First-principles data

When F on O's site in Rb2(OH)Br in P21/m is calculated with HSE06, the ε(+/−) − E_v is 3.86 eV and the E_c − ε(+/−) is 1.19 eV. We ran HSE06 on the (1 0 1̄) Na₂O₂·8H₂O surface in #15 (terminated by 2 H, with H beneath, from the bulk band edges) and found that its CBM depth below vacuum is 0.2 eV.